Computed values

[ωB97M-V//PBE0-D3(BJ)] gas-phase reaction MoCl5(NH3) → MoCl5 + NH3 (remark: this method missed its lab check): Gibbs free energy change of the reaction at 500 K and 1 bar = 32 kJ mol⁻¹, Gibbs free energy change of the reaction at 700 K and 1 bar = 3 kJ mol⁻¹